second transition state in the aqueous cleavage of the Si-O bond of Si((CH2)3NH2)(OH)2-OSiH3 (a cluster model of a low-k film or a silane's monolayer) by HF, 3 further explicit waters, etchant at 1 mol/L, associative path; at this point: Si-O breaks / ωB97M-V/SMD//B3LYP-D4 / Wiberg index of the scissile Si–O bond to the leaving group: 0.22 / central Si atomic charge (IAO): 1.83 e / IAO-derived partial atomic charge on the O being displaced: -1.04 e
second intermediate in the aqueous cleavage of the Si-O bond of SiF3-OH by H3PO4, 3 further explicit waters, etchant at 1 mol/L, associative path; at this point: adduct / ωB97M-V/SMD//B3LYP-D4 / Wiberg index of the scissile Si–O bond to the leaving group: 0.58 / central Si atomic charge (IAO): 1.97 e / IAO-derived partial atomic charge on the O being displaced: -0.87 e
first intermediate in the aqueous cleavage of the Si-O bond of Si(OH)3-OSn(OH)3 (a cluster model of a silicate of Sn) by H3PO4, 3 further explicit waters, etchant at 1 mol/L, associative path; at this point: adduct / ωB97M-V/SMD//B3LYP-D4 / Wiberg index of the scissile Si–O bond to the leaving group: 0.73 / central Si atomic charge (IAO): 1.85 e / IAO-derived partial atomic charge on the O being displaced: -1.05 e
first transition state in the aqueous cleavage of the Si-O bond of Si(OPO(OH)2)(OSiH3)2-OSiH3 (a cluster model of SiO2) by F⁻, 3 further explicit waters, etchant at 1 mol/L, associative path; at this point: Si-F forms and H transfer / ωB97M-V/SMD//B3LYP-D4 / Wiberg index of the scissile Si–O bond to the leaving group: 0.63 / central Si atomic charge (IAO): 1.90 e / IAO-derived partial atomic charge on the O being displaced: -1.01 e / Si-F WBO (bond being formed): 0.22
aqueous Si(OPO(OH)2)(OSiH3)2-OSiH3, before any attack on the bond shown by the dash / ωB97M-V/SMD//B3LYP-D4 / Wiberg index of the scissile Si–O bond to the leaving group: 0.76 / central Si atomic charge (IAO): 1.96 e / IAO-derived partial atomic charge on the O being displaced: -1.01 e / HOMO energy level (E_HOMO): -11.178 eV / LUMO energy (may be a diffuse state): 0.630 eV
second transition state in the aqueous cleavage of the Si-O bond of Si(OH)3-OB(OH)2 (a cluster model of borosilicate glass) by OH⁻, 3 further explicit waters, etchant at 1 mol/L, associative path; at this point: Si-O breaks / ωB97M-V/SMD//B3LYP-D4 / Wiberg index of the scissile Si–O bond to the leaving group: 0.23 / central Si atomic charge (IAO): 1.89 e / IAO-derived partial atomic charge on the O being displaced: -0.88 e
third intermediate in the aqueous cleavage of the Si-O bond of Si(CH3)(OH)2-OH (a cluster model of a low-k organosilicate) by HF2⁻, 3 further explicit waters, etchant at 1 mol/L, associative path; at this point: adduct / ωB97M-V/SMD//B3LYP-D4 / Wiberg index of the scissile Si–O bond to the leaving group: 0.31 / central Si atomic charge (IAO): 1.83 e / IAO-derived partial atomic charge on the O being displaced: -0.74 e / Wiberg bond index of the newly formed Si–F bond: 0.50
third transition state for Si–O bond cleavage in Si(OSiH3)F2-OSiH3 (SiO2 cluster model) by H3PO4 in water, 3 further explicit waters, etchant at 1 mol/L, associative path; at this point: Si-O breaks / ωB97M-V/SMD//B3LYP-D4 / Wiberg index of the scissile Si–O bond to the leaving group: 0.21 / central Si atomic charge (IAO): 2.02 e / IAO-derived partial atomic charge on the O being displaced: -0.86 e
the seventh transition state in the aqueous cleavage of the Si-O bond of SiF3-OSi(NH2)3 (a cluster model of silicon oxynitride) by HF2⁻, 3 further explicit waters, etchant at 1 mol/L, associative path; at this point: Si-O breaks / ωB97M-V/SMD//B3LYP-D4 / Wiberg index of the scissile Si–O bond to the leaving group: 0.05 / central Si atomic charge (IAO): 2.08 e / IAO-derived partial atomic charge on the O being displaced: -0.91 e
third transition state in the aqueous cleavage of the Si-O bond of SiH(OSiH3)2-OSiH3 (a cluster model of hydrogen silsesquioxane) by water, 3 further explicit waters, in pure water, associative path; at this point: Si-O breaks and H transfer / ωB97M-V/SMD//B3LYP-D4 / Wiberg index of the scissile Si–O bond to the leaving group: 0.41 / central Si atomic charge (IAO): 1.63 e / IAO-derived partial atomic charge on the O being displaced: -0.91 e
the third intermediate in the aqueous cleavage of the Si-O bond of Si(OSiH3)2(OH)-OSiH3 (a cluster model of SiO2) by water (helped by H2PO4⁻), 3 further explicit waters, etchant at 1 mol/L, associative path; at this point: adduct / ωB97M-V/SMD//B3LYP-D4 / Wiberg index of the scissile Si–O bond to the leaving group: 0.33 / central Si atomic charge (IAO): 1.86 e / IAO-derived partial atomic charge on the O being displaced: -0.85 e
second intermediate of Si-O bond breaking in the aqueous etching of SiO2 by H3PO4 (modeled with the Si(OSiH3)3-OSiH3 cluster), 3 further explicit waters, etchant at 1 mol/L, associative path; at this point: adduct / ωB97M-V/SMD//B3LYP-D4 / Wiberg index of the scissile Si–O bond to the leaving group: 0.37 / central Si atomic charge (IAO): 1.87 e / IAO-derived partial atomic charge on the O being displaced: -0.85 e
fourth transition state in the aqueous cleavage of the Si-O bond of Si(NH2)3-OSiH3 (a cluster model of silicon oxynitride) by water, 3 further explicit waters, in pure water, associative path; at this point: Si-O forms / ωB97M-V/SMD//B3LYP-D4 / Wiberg index of the scissile Si–O bond to the leaving group: 0.63 / central Si atomic charge (IAO): 1.76 e / IAO-derived partial atomic charge on the O being displaced: -1.03 e / Si-O WBO (bond being formed): 0.15
first transition state in the aqueous cleavage of the Si-O bond of Si(OH)3-OCH3 (a cluster model of deposited SiO2) by F⁻, 3 further explicit waters, etchant at 1 mol/L, associative path; at this point: Si-F forms / ωB97M-V/SMD//B3LYP-D4 / Wiberg index of the scissile Si–O bond to the leaving group: 0.60 / central Si atomic charge (IAO): 1.89 e / IAO-derived partial atomic charge on the O being displaced: -0.75 e / Si-F WBO (bond being formed): 0.24
Si(OH)3-OSiH3 (SiO2 cluster model) + H3PO4 + H3O⁺ at TS1 of aqueous Si-O bond cleavage, 3 further explicit waters, etchant at 1 mol/L, its parts already together, associative path; at this point: Si-O forms and 2 H transfers / ωB97M-V/SMD//B3LYP-D4 / Wiberg index of the scissile Si–O bond to the leaving group: 0.70 / central Si atomic charge (IAO): 1.89 e / IAO-derived partial atomic charge on the O being displaced: -1.02 e / Si-O WBO (bond being formed): 0.27
Si(OH)3–OHf(OH)3 in aqueous solution, starting species, no attack yet on the dash-marked bond / ωB97M-V/SMD//B3LYP-D4 / Wiberg index of the scissile Si–O bond to the leaving group: 0.79 / central Si atomic charge (IAO): 1.95 e / IAO-derived partial atomic charge on the O being displaced: -0.96 e / HOMO energy level (E_HOMO): -11.060 eV / LUMO energy (may be a diffuse state): 0.476 eV
the first transition state in the aqueous cleavage of the Si-O bond of SiF3-OSO2OH (a cluster model of SiO2 in sulfuric acid) by F⁻, 3 further explicit waters, etchant at 1 mol/L, associative path; at this point: Si-F forms and H transfer / ωB97M-V/SMD//B3LYP-D4 / Wiberg index of the scissile Si–O bond to the leaving group: 0.74 / central Si atomic charge (IAO): 2.10 e / IAO-derived partial atomic charge on the O being displaced: -0.96 e / Si-F WBO (bond being formed): 0.12
first transition state in the aqueous cleavage of the Si-O bond of Si(OH)3-OB(OH)3⁻ (a cluster model of borosilicate glass) by F⁻, 3 further explicit waters, etchant at 1 mol/L, associative path; at this point: Si-F forms / ωB97M-V/SMD//B3LYP-D4 (remark: continuum solvation is poor at so high a charge) / Wiberg index of the scissile Si–O bond to the leaving group: 0.76 / central Si atomic charge (IAO): 1.89 e / IAO-derived partial atomic charge on the O being displaced: -0.92 e / Si-F WBO (bond being formed): 0.26
first transition state in the aqueous cleavage of the Si-O bond of SiF3-OAs(OH)2 (a cluster model of arsenic-doped oxide) by F⁻, 3 further explicit waters, etchant at 1 mol/L, associative path; at this point: Si-F forms / ωB97M-V/SMD//B3LYP-D4 / Wiberg index of the scissile Si–O bond to the leaving group: 0.86 / central Si atomic charge (IAO): 2.07 e / IAO-derived partial atomic charge on the O being displaced: -0.97 e / Si-F WBO (bond being formed): 0.10
transition state in the aqueous cleavage of the Si-O bond of Si(SiH3)3-OH (a cluster model of silicon) by HF with H3O⁺, 3 further explicit waters, etchant at 1 mol/L, its parts already together, direct path with no adduct; at this point: Si-F forms, Si-O breaks and 3 H transfers / ωB97M-V/SMD//B3LYP-D4 / Wiberg index of the scissile Si–O bond to the leaving group: 0.53 / central Si atomic charge (IAO): 0.41 e / IAO-derived partial atomic charge on the O being displaced: -0.72 e / Si-F WBO (bond being formed): 0.12
second transition state in the aqueous cleavage of the Si-O bond of Si(OH)3-OH by HF with acetic acid, 3 further explicit waters, etchant at 1 mol/L, its parts already together, associative path; at this point: H transfer / ωB97M-V/SMD//B3LYP-D4 / Wiberg index of the scissile Si–O bond to the leaving group: 0.71 / central Si atomic charge (IAO): 1.91 e / IAO-derived partial atomic charge on the O being displaced: -0.90 e
second intermediate in the aqueous cleavage of the Si-O bond of Si(OH)3-OSi(OH)3 (a cluster model of SiO2) by HF with acetic acid, 3 further explicit waters, etchant at 1 mol/L, its parts already together, associative path; at this point: adduct / ωB97M-V/SMD//B3LYP-D4 / Wiberg index of the scissile Si–O bond to the leaving group: 0.38 / central Si atomic charge (IAO): 1.94 e / IAO-derived partial atomic charge on the O being displaced: -0.85 e / Wiberg bond index of the newly formed Si–F bond: 0.54
fourth transition state in the aqueous cleavage of the Si-O bond of SiF3-OGe(OH)3 (a cluster model of SiGe's oxide) by water, 3 further explicit waters, in pure water, associative path; at this point: Si-O breaks / ωB97M-V/SMD//B3LYP-D4 / Wiberg index of the scissile Si–O bond to the leaving group: 0.25 / central Si atomic charge (IAO): 2.05 e / IAO-derived partial atomic charge on the O being displaced: -0.82 e
second intermediate in the aqueous cleavage of the Si-O bond of SiF3-OAs(OH)2 (a cluster model of arsenic-doped oxide) by HF2⁻, 3 further explicit waters, etchant at 1 mol/L, associative path; at this point: adduct / ωB97M-V/SMD//B3LYP-D4 / Wiberg index of the scissile Si–O bond to the leaving group: 0.51 / central Si atomic charge (IAO): 1.95 e / IAO-derived partial atomic charge on the O being displaced: -0.88 e